First-principles data

At the DFT (LDA) level, Ta4RhNi (I422) shows a formation energy from the elements of -0.28 eV atom⁻¹.
At the DFT-HSE06 level, Cu2Nb2O7 (C2/m) shows a mean bond length between the Cu site and its 6 nearest neighbours of 2.206 Å.
At the DFT-PBEsol level, PdNi2InSb (P3m1) shows a volume of 16.1 Å3/atom.
At the HISS level, Mn2AlPt (P4/mmm, no. 123) (remark: not the ground state) shows a net magnetic moment μ of 2.05 μ_B/atom.
At the PET-MAD-S 1.6 (machine-learned potential) level, RbAgPtF6 (P312) shows a volume of 19.5 Å3/atom.
According to DFT-PBEsol, Nb7Mo (P4/mmm, no. 123) (+1.5% (110) biaxial strain) (remark: doubtful) has an E(ε) − E(0) of 4.127 meV atom⁻¹.
At the DFT (LDA) level, KNi2Se2 (I4/mmm, no. 139) shows a N(E) within ~0.2 eV of EF of 1.075 states/eV per atom.
According to DFT-PBEsol, Ru2AgCu5 (P3m1, no. 156) (ε_[0001] = +1.5%, uniaxial) has a reflectance (589 nm) of 67.92 %, a real part of the complex refractive index at 589 nm of 2.470, a k (589 nm) of 4.330, a real part of the complex refractive index at 193 nm of 0.985 and a k (193 nm) of 1.837.